Calculated properties

Calculations on an Al atom (in AlBr2; bonded to 2 Br, and to 3 O of the surface) of the adsorbed product of the step O-H* + AlBr3 → O-AlBr2* + HBr on hydroxylated α-Al2O3(0001), with 15.3 bridging OH per nm² (coverage 0.73 per nm²) with PBEsol ΔSCF on r2SCAN+rVV10 geometries (remark: not checked against measurements; the product may have lower forms) yield a core-level Al 2p3/2 binding-energy shift (relative to Al bonded to 3 Br in gaseous AlBr3) of -3.65 eV.